Computed values

Al2GeTe (space group I-42d) was studied in HSEsol, where its magnetic moment equals 0.00 μB per atom. Mg17InAl11 (space group Cm) was studied in DFT (r2SCAN), where its magnetic moment equals 0.00 μB per atom. Within DFT (r2SCAN), LiCa2CuN2 (space group P42/mnm) is found to have a magnetic moment of 0.00 μB per atom. Within DFT (r2SCAN), olivine Tm2ZnS4 (remark: 4f moments left out) is found to have a magnetic moment of 0.00 μB per atom. Mg2ZnTe3 (space group Cc) was studied in hybrid DFT (HSE06), where its magnetic moment equals 0.00 μB per atom. CuNb8Mo3O30(O2) (space group P1) was studied in DFT (r2SCAN) (remark: the magnetic order is undecided), where its magnetic moment equals 0.02 μB per atom. Within DFT (r2SCAN), LiMn4N4 (space group I4/m) is found to have a magnetic moment of 0.00 μB per atom. Li3LuO3 (space group R-3) was studied in hybrid DFT (HSE06), where its magnetic moment equals 0.00 μB per atom.